Within SCAN+rVV10, BaPtTe (space group I41md) is found to have a mean density of states in a window of roughly ±0.2 eV centred on E_F of 0.050 states/eV per atom.
CsSiS3 (space group P-1) (+1.5% uniaxial strain along [100]) was studied in r2SCAN (remark: without LO-TO splitting), where its highest-frequency Γ mode without LO–TO splitting equals 556 1/cm.